Computed values

r2SCAN+rVV10 gives a free-standing (010) film of 6 cation layers cut from polar orthorhombic (Pca21) HfO2 (polar axis c, with 1 × (3 O replaced by 2 N) on each face per 26 Å² cell) (remark: not checked against measurements) a surface energy (mean of both faces, relative to the crystal and free NH3 and H2O at 0 K) of 5.49 J/m^2, an energy above the monoclinic bulk (space group P21/c), with NH$_3$ and H$_2$O referenced to the free molecules at 0 K of 1549.1 meV per cation, a total energy of the corresponding bulk phase relative to the bulk m-phase (P21/c) of 44.8 meV per cation, an oxygen-to-nitrogen exchange reaction energy of the bare film with NH$_3$, evolving H$_2$O, per 3 O replaced by 2 N (negative when favoured) of 5.198 eV, a size of the vacuum-level shift from one face to the other of 0.00 eV and a Δ(E$_{vac}$ − E$_{VBM}$) relative to the bare film (bulk VBM, mean of the two faces) of -0.29 eV. r2SCAN gives the (11-22)[1-100] symmetric tilt grain boundary in AlB2-type TiB2 (remark: not checked against measurements) a grain boundary energy per unit area of 2.345 J/m^2 and a GB excess volume per unit area of 0.24 Å. RPBE//r2SCAN+rVV10 gives the reaction Sc* + 3 F* + Sn(acac)2(g) → Sc vacancy + ScF2(acac)(g) + SnF(acac)(g) at a top Sc atom (originally bonded to 5 F) on 5-coordinated surface site of ScF$_3$ (100) (periodic surface cell, 1.62 nm² in area) (remark: r2SCAN+rVV10 missed its lab check on which materials etch; the vacancy's form may be peculiar to r2SCAN+rVV10) a ΔE$_{rxn}$ per atom removed (overall reaction) of 3.41 eV. r2SCAN+rVV10 predicts that a single Cu adatom on Cu(100) with Mo in a quarter of its top layer (remark: not checked against measurements; the added element's arrangement is assumed) has an E$_a$ for hopping along the fast-diffusion direction of 0.566 eV and an activation energy for adatom exchange with a surface atom of 0.871 eV.